| Formula | Space group | Case | Theory | Result |
|---|---|---|---|---|
| Rb2TiCl4Br2 | I4/mmm | (100) slab, 14.3 Å thick film | HISS | electron affinity χ 4.34 eV |
| Hf2Zr2NbS10 | P-3m1 | neutral vacancy on the S sublattice (site 3 of 5), relative to the pure elements, supercell of 45 atoms | rVV10 | E_f 4.08 eV |